At the PBEsol level, a neutral Mn-on-Sb antisite in LiMnSb (space group P4/nmm) (24-atom cell) shows a net magnetic moment of the simulation cell (spin only) of 1.992 μ_B and a highest spin moment of any atom of 3.817 μ_B.